bare W(110) versus amorphous TiO2 with 4.1 OH per nm², initial uptake of tetrakis(dimethylamido)hafnium after the inhibitor (dimethylamino)trimethylsilane (100 Pa; a full layer wherever it stays), precursor at 10 Pa
functional: transition-state theory on r2SCAN+rVV10 (no better than guessing on published processes)
remark: this method missed its lab check on sticking probabilities; first steps on ideal surfaces, not a film's selectivity; one patch of a glass that a learned potential made; this approach missed its lab check on selectivity; uptake on TiO2 is rough; uptake on W(110) may be too high
base-10 logarithm of the uptake rate on W(110) relative to TiO2 at 150 °C: 7.6
base-10 logarithm of the uptake rate on W(110) relative to TiO2 at 250 °C: 6.0
base-10 logarithm of the uptake rate on W(110) relative to TiO2 at 350 °C: 4.9